Simulation summary

La3CuSnSe7 [P63], uniaxial [11-20] strain of -3% by r2SCAN -> lattice constant c 6.577 Å, density 5.990 g/cm³, mean distance to the nearest neighbour 2.576 Å, shortest distance from Sn to its first shell of neighbours 2.513 Å, longest distance from Sn to its first shell of neighbours 2.545 Å, mean transverse strain 1.356 %; vs measured: unstrained La3CuSnSe7 (hexagonal, P63): a = 10.721, c = 6.277 Å, density = 6.1208 g/cm³ (calculated from X-ray cell)
Ba2AgAuO4 [C2/m] by SevenNet-l3i5 (machine-learned potential) -> volume 18.8 Å³/atom
La3AlS [Pm-3m] by LDA -> volume 31.0 Å³/atom
AsSBr [P-1], P = 4 GPa by optB88-vdW -> volume 22.7 Å³/atom
VTl2F4 [I4/mmm], (001) in-plane biaxial strain of +2.4%, no out-of-plane cell relaxation by HISS -> largest spin moment on one atom 2.446 μB, energy relative to the unstrained cell 7.601 meV/atom, mean in-plane stress, positive in tension 2.701 GPa
CaPtPb2O6 [Cmmm], at 5 GPa by r2SCAN (remark: without LO-TO splitting) -> highest zone-center phonon frequency 647 cm-1
SrCa2Al2As4 [C2/m] by r2SCAN -> calculated smallest direct gap 1.016 eV
K2LaBiSe4 [P2/m] by r2SCAN -> mean electronic relative permittivity 6.143, long-wavelength refractive index (mean over directions) 2.479